Task: estimate the r2SCAN+rVV10 result for the SrSn (010) [Cmcm]/Er₂O₂Se (0001) [P3̄m1] interface.
Answer: closest atomic contact across the interface 2.51 Å and interface dipole -0.168 eV

Q: What does r²SCAN give for Bi1 La1 Sn1 (Cmcm)?
A: The average volume per atom is 31.6 A^3/atom.

Task: estimate the r2SCAN+rVV10 with HSE06 band edges result for Fm-3m Co2MnGe(110) on P-4m2 AlGaAs2(100) [zincblende (110)] (remark: this method failed a lab check: a barrier's change between two metals on one substrate).
Answer: n-type barrier height 0.475 eV and p-type barrier height 1.28 eV

Task: estimate the r2SCAN+rVV10 with HSE06 band edges result for Ia-3 Y2O3(110) on P-4m2 Ga2AsP(112) [zincblende (110)].
Answer: valence band offset ΔE_v (positive if lower in Ga₂AsP) -3.24 eV and conduction band offset ΔE_c (positive if lower in Ga₂AsP) 0.682 eV

Q: What does r2SCAN+rVV10 give for Sr (001)/anti-CdI2-structured Nb₂C (011̄2)?
A: The ideal work of separation is 1.45 J/m², the metal–substrate work of adhesion W_a (not exceeding 2σ_metal) is 0.837 J/m², the equilibrium wetting angle θ_eq is 0 deg and the equilibrium interfacial distance d_0 is 2.30 Å.

Q: What does r2SCAN+rVV10 give for the RuAl (110) [Pm3̄m]/Hf₂Ge (211) [I4/mcm] interface, fit 2?
A: The ideal work of separation is 4.14 J/m², the closest atomic contact across the interface is 2.29 Å and the contact potential is 0.581 eV.

Task: estimate the r2SCAN+rVV10 result for the ZnGeAs₂ (110) [I4̄2d]/Ge (110) [Fd3̄m] interface.
Answer: ideal work of separation 2.08 J/m², closest atomic contact across the interface 2.39 Å and interface dipole -0.0411 eV

Task: estimate the r2SCAN+rVV10 with HSE06 band edges result for C2/m In2Si2O7(010) on I-42d AgGaSe2(110).
Answer: valence band offset ΔE_v (positive if lower in AgGaSe₂) -2.57 eV and conduction band offset ΔE_c (positive if lower in AgGaSe₂) 0.822 eV

Task: estimate the r2SCAN with hybrid band edges result for amorphous Al1O1.09N0.27 on 4H-SiC (remark: a learned potential made the glass; this method failed a lab check: barrier for electrons).
Answer: conduction band offset (Al₁O₁.₀₉N₀.₂₇ relative to 4H-SiC) 0.605 eV

Q: What does r2SCAN+rVV10 give for the TmAu (110) [Pm3̄m]/SiS₂ (110) [Ibam] interface, fit 2?
A: The closest atomic contact across the interface is 2.65 Å and the interface dipole is 0.149 eV.

Q: What does r2SCAN+rVV10 with HSE06 band edges give for a film of SiC₂N₄ (110) [Pn3̄m] on CdTe (110) [F4̄3m]?
A: The valence band offset ΔE_v (positive if lower in CdTe) is -1.66 eV and the conduction band offset ΔE_c (positive if lower in CdTe) is 2.61 eV.

Q: What does r2SCAN+rVV10 with HSE06 band edges give for a film of SiC (110) [F4̄3m] on Sb₂Te₂Se (0001) [R3̄m]?
A: The valence band offset ΔE_v (positive if lower in Sb₂Te₂Se) is -0.977 eV and the conduction band offset ΔE_c (positive if lower in Sb₂Te₂Se) is 1.04 eV.

Task: estimate the r²SCAN result for the amorphous ZrO₂/Ta₃Sb interface (remark: a learned potential made the glass; this method failed a lab check: effective work function on HfO₂).
Answer: effective work function of the metal on the dielectric 4.14 eV

Task: estimate the HSE06 + spin-orbit coupling result for AlAs0.0625Sb0.9375/In0.75Al0.25As on GaSb(001).
Answer: conduction band offset ΔE_c (positive if lower in AlAs₀.₀₆₂₅Sb₀.₉₃₇₅) -1.09 eV, valence band offset ΔE_v (positive if lower in In₀.₇₅Al₀.₂₅As) 0.221 eV, computed band gap of AlAs₀.₀₆₂₅Sb₀.₉₃₇₅ 1.50 eV and computed band gap of In₀.₇₅Al₀.₂₅As 0.631 eV

Task: estimate the r²SCAN result for the AlGaSb₂ (001)–Cr interface.
Answer: interfacial energy γ 1.50 J/m²

Q: What does r2SCAN+rVV10 give for Pm-3m LaCd(110) on P43212 Cu2S(100) (remark: this method failed a lab check: work of separation)?
A: The ideal work of separation is 2.08 J/m².

Task: estimate the r2SCAN+rVV10 with HSE06 band edges result for a film of B (011̄2) [R3̄m] on LiZnN (100) [F4̄3m], fit 3.
Answer: valence band offset ΔE_v (positive if lower in LiZnN) 0.591 eV and conduction band offset ΔE_c (positive if lower in LiZnN) 0.745 eV

Task: estimate the r2SCAN+rVV10 with HSE06 band edges result for the Pb (111)/1L arsenene contact (remark: this method failed a lab check: a barrier's change between two contacts, against spectra).
Answer: n-type barrier height 0.627 eV and p-type barrier height 1.48 eV

Task: estimate the r2SCAN+rVV10 result for Fm-3m Ag(111) on R-3m Bi2Te3(0001) (remark: this method failed a lab check: work of separation).
Answer: ideal work of separation 0.789 J/m²

Q: What does r2SCAN+rVV10 give for Fm-3m Ag(110) on Ibam SiSe2(010), fit 4 (remark: this method failed a lab check: work of separation)?
A: The ideal work of separation is 0.498 J/m².

Task: estimate the r2SCAN+rVV10 result for Fm-3m Na2O(110) on Pmc21 AlInN2(100) [wurtzite (11-20)].
Answer: ideal work of separation 1.90 J/m², closest atomic contact across the interface 1.78 Å and interface dipole -2.63 eV

Q: What does HSE06 + spin-orbit coupling give for the junction between AlAs and InP, (001) orientation, at the in-plane lattice constant of In₀.₂₅Ga₀.₇₅As?
A: The conduction band offset ΔE_c (positive if lower in AlAs) is -0.313 eV, the valence band offset ΔE_v (positive if lower in InP) is -0.117 eV, the computed band gap of AlAs is 1.84 eV and the computed band gap of InP is 1.41 eV.

Q: What does r2SCAN+rVV10 give for Pm-3m RuAl(100) on Pnma Sb2Se3(100)?
A: The closest atomic contact across the interface is 2.38 Å and the interface dipole is 0.137 eV.

Q: What does r2SCAN+rVV10 give for the AuSn (0001) [P6₃/mmc]/C (111) [Fd3̄m] interface?
A: The closest atomic contact across the interface is 2.32 Å.